DFT results

Q: What does r²SCAN give for La4Se3SCl4 (space group Pm)?
A: The average electronic part of the relative permittivity is 6.145 and the directionally averaged long-wavelength refractive index is 2.479.

Q: What does LDA give for BiGaSO6 (space group P312)?
A: The average electronic part of the relative permittivity is 5.181, the directionally averaged long-wavelength refractive index is 2.276 and the optical birefringence (extraordinary minus ordinary) is 0.073.